{"formula": "Au₈Ti", "sg": "I4/mmm", "xc": "r2SCAN", "computed electronic band gap [eV]": 0.00}
{"formula": "HgAu₂SiS₂Se₂", "sg": "Fmm2", "xc": "PET-OMat-S+D3(BJ) (machine-learned potential)", "mean atomic volume [Å3/atom]": 23.5}